Calculations on a w-Al0.67Sc0.33N(0001) capacitor (Pt(111) electrodes, shorted, V = 0) (8 cation planes thick, ordered alloy with zigzag chains of the rarer cation, fcc Pt strained to fit the film, abrupt single-domain model, with Al in place of the metal of the electrode's first plane at its top interface, polarized away from the top interface, at the interface that the polarization points toward) with r2SCAN+rVV10 (remark: not checked against measurements; an electrode reconstructed) yield an areal density of contacts from the film's Al to the electrode's Pt of 10.9 per nm², a shortest length of contacts from the film's Al to the electrode's Pt of 2.53 Å, a mean length of contacts from the film's Al to the electrode's Pt of 2.71 Å, an areal density of contacts from the film's Sc to the electrode's Pt of 14.5 per nm², a shortest length of contacts from the film's Sc to the electrode's Pt of 2.67 Å and a mean length of contacts from the film's Sc to the electrode's Pt of 3.13 Å.